First-principles data

Ba2CdS3 (Pnma)
functional: r2SCAN+rVV10
mean Bader effective charge QB of Ba: 1.48 e
mean Bader effective charge QB of Cd: 0.81 e
mean Bader effective charge QB of S: -1.26 e

strontium hafnium sulfide SrHfS3 (No. 12)
functional: r2SCAN+rVV10
mean Bader effective charge QB of Sr: 1.53 e
mean Bader effective charge QB of Hf: 2.26 e
mean Bader effective charge QB of S: -1.26 e

Ca-Sc-Ga compound CaSc2Ga6 (No. 71)
functional: r²SCAN
mean Bader effective charge QB of Ca: 1.41 e
mean Bader effective charge QB of Sc: 1.45 e
mean Bader effective charge QB of Ga: -0.72 e

yttrium sulfide YS2 (No. 62)
functional: r²SCAN
mean Bader effective charge QB of Y: 2.03 e
mean Bader effective charge QB of S: -1.01 e

K2TiI4Cl2 (No. 12)
functional: r2SCAN+rVV10
mean Bader effective charge QB of K: 0.86 e
mean Bader effective charge QB of Ti: 1.88 e
mean Bader effective charge QB of I: -0.57 e
mean Bader effective charge QB of Cl: -0.66 e

La5GeSe4 (No. 87)
functional: r2SCAN+rVV10
mean Bader effective charge QB of La: 1.57 e
mean Bader effective charge QB of Ge: -1.93 e
mean Bader effective charge QB of Se: -1.47 e

Nb-V-Ga compound NbV2Ga4 (No. 139)
functional: r²SCAN
mean Bader effective charge QB of Nb: 0.88 e
mean Bader effective charge QB of V: 0.74 e
mean Bader effective charge QB of Ga: -0.59 e

lanthanum molybdenum oxide La2Mo2O9 (No. 1)
functional: r²SCAN
mean Bader effective charge QB of La: 2.27 e
mean Bader effective charge QB of Mo: 2.76 e
mean Bader effective charge QB of O: -1.12 e

CdInBr2F (No. 11)
functional: r2SCAN+rVV10
mean Bader effective charge QB of Cd: 1.14 e
mean Bader effective charge QB of In: 0.85 e
mean Bader effective charge QB of Br: -0.58 e
mean Bader effective charge QB of F: -0.83 e

yttrium gallium selenide Y4GaSe3 (No. 65)
functional: r²SCAN
mean Bader effective charge QB of Y: 1.71 e
mean Bader effective charge QB of Ga: -2.14 e
mean Bader effective charge QB of Se: -1.56 e

Ba2PdCu3Ge4 (P-4m2)
functional: r²SCAN
mean Bader effective charge QB of Ba: 1.25 e
mean Bader effective charge QB of Pd: -0.59 e
mean Bader effective charge QB of Cu: -0.19 e
mean Bader effective charge QB of Ge: -0.33 e

Zr-Ru-Pd compound Zr6Ru5Pd (No. 71)
functional: r²SCAN
mean Bader effective charge QB of Zr: 1.54 e
mean Bader effective charge QB of Ru: -1.58 e
mean Bader effective charge QB of Pd: -1.35 e

Nb-W-Al compound Nb5W4Al (No. 123)
functional: r²SCAN
mean Bader effective charge QB of Nb: 0.60 e
mean Bader effective charge QB of W: -0.75 e
mean Bader effective charge QB of Al: 0.00 e

SrAg(SeO3)2 (C2/c)
functional: r²SCAN
mean Bader effective charge QB of Ag: 0.98 e
mean Bader effective charge QB of Sr: 1.71 e
mean Bader effective charge QB of Se: 2.02 e
mean Bader effective charge QB of O: -1.12 e

Sr-Ni-In compound SrNi2In9 (No. 191)
functional: r²SCAN
mean Bader effective charge QB of Sr: 1.40 e
mean Bader effective charge QB of Ni: -0.54 e
mean Bader effective charge QB of In: -0.04 e

barium gold oxide Ba6Au3O (No. 36)
functional: r²SCAN
mean Bader effective charge QB of Ba: 1.12 e
mean Bader effective charge QB of Au: -1.74 e
mean Bader effective charge QB of O: -1.49 e

CoTeO4 (No. 10)
functional: r2SCAN+U+rVV10
mean Bader effective charge QB of Co: 1.43 e
mean Bader effective charge QB of Te: 3.30 e
mean Bader effective charge QB of O: -1.18 e

Li2VO(SO4)2 (No. 108)
functional: r2SCAN+U
mean Bader effective charge QB of Li: 0.91 e
mean Bader effective charge QB of V: 2.14 e
mean Bader effective charge QB of S: 4.10 e
mean Bader effective charge QB of O: -1.35 e

gallium zirconium bromide GaZrBr5 (No. 15)
functional: r2SCAN+rVV10
mean Bader effective charge QB of Ga: 0.71 e
mean Bader effective charge QB of Zr: 2.25 e
mean Bader effective charge QB of Br: -0.59 e

Sc-Mg-Ni compound ScMgNi4 (No. 216)
functional: r²SCAN
mean Bader effective charge QB of Sc: 1.52 e
mean Bader effective charge QB of Mg: 1.56 e
mean Bader effective charge QB of Ni: -0.77 e

ICl3 (No. 2)
functional: r2SCAN+rVV10
mean Bader effective charge QB of I: 1.17 e
mean Bader effective charge QB of Cl: -0.39 e

strontium protactinium plutonium arsenide Sr3Pa2PuAs6 (No. 12)
functional: r2SCAN+rVV10
mean Bader effective charge QB of Sr: 1.42 e
mean Bader effective charge QB of Pa: 1.91 e
mean Bader effective charge QB of Pu: 1.55 e
mean Bader effective charge QB of As: -1.60 e

yttrium aluminum silicide YAlSi (No. 63)
functional: r²SCAN
mean Bader effective charge QB of Y: 1.55 e
mean Bader effective charge QB of Al: 0.76 e
mean Bader effective charge QB of Si: -2.31 e

SrHf2F10 (C2/c)
functional: r²SCAN
mean Bader effective charge QB of Sr: 1.78 e
mean Bader effective charge QB of Hf: 2.92 e
mean Bader effective charge QB of F: -0.76 e

Y-Mg-Pd-Al compound Y16Mg3Pd4Al (No. 160)
functional: r²SCAN
mean Bader effective charge QB of Y: 1.02 e
mean Bader effective charge QB of Mg: -0.83 e
mean Bader effective charge QB of Pd: -2.63 e
mean Bader effective charge QB of Al: -2.70 e

TlYBr4 (C2/m)
functional: r2SCAN+rVV10
mean Bader effective charge QB of Tl: 0.70 e
mean Bader effective charge QB of Y: 2.09 e
mean Bader effective charge QB of Br: -0.70 e

thallium samarium molybdenum oxide TlSmMo2O8 (No. 60)
functional: r²SCAN
mean Bader effective charge QB of Tl: 0.88 e
mean Bader effective charge QB of Sm: 2.31 e
mean Bader effective charge QB of Mo: 2.74 e
mean Bader effective charge QB of O: -1.08 e

sodium uranium molybdenum nitride Na4U3MoN8 (No. 166)
functional: r²SCAN
mean Bader effective charge QB of Na: 0.85 e
mean Bader effective charge QB of U: 2.41 e
mean Bader effective charge QB of Mo: 1.67 e
mean Bader effective charge QB of N: -1.54 e

spinel Dy2CdS4
functional: r2SCAN+rVV10
mean Bader effective charge QB of Dy: 1.97 e
mean Bader effective charge QB of Cd: 1.01 e
mean Bader effective charge QB of S: -1.24 e

Sr-Ca-Pd compound SrCa2Pd9 (No. 166)
functional: r²SCAN
mean Bader effective charge QB of Sr: 1.42 e
mean Bader effective charge QB of Ca: 1.39 e
mean Bader effective charge QB of Pd: -0.47 e

lanthanum platinum germanide LaPt3Ge (No. 63)
functional: r²SCAN
mean Bader effective charge QB of La: 1.73 e
mean Bader effective charge QB of Pt: -0.77 e
mean Bader effective charge QB of Ge: 0.57 e

Tl5AgBr2Cl4 (Amm2)
functional: r2SCAN+rVV10
mean Bader effective charge QB of Tl: 0.71 e
mean Bader effective charge QB of Ag: 0.56 e
mean Bader effective charge QB of Br: -0.67 e
mean Bader effective charge QB of Cl: -0.68 e